First-principles data

the reaction HCOOH* → HCOO* + H* on Ru(0001) precovered with 2.5 acac per nm², 1.59 nm² cell, acac: acetylacetonate
functional: optB88-vdW//rev-vdW-DF2
remark: the same calculation in rev-vdW-DF2 missed its lab check on clean surfaces' barriers
activation energy from the adsorbed reactant: 0.30 eV
reverse reaction barrier with respect to separately adsorbed products: 1.66 eV

O–H bond scission in adsorbed OH on Ir(211) with an O precoverage of 9.1 × 10^14 cm⁻², 1.09 nm² cell
functional: rev-vdW-DF2
remark: this method missed its lab check on clean surfaces' barriers; the layer rearranges into a higher form than its reference, and a lower one may exist; the layer has a lower arrangement that the search missed; the search may have missed a lower arrangement of the layer
activation energy from the adsorbed reactant: 1.28 eV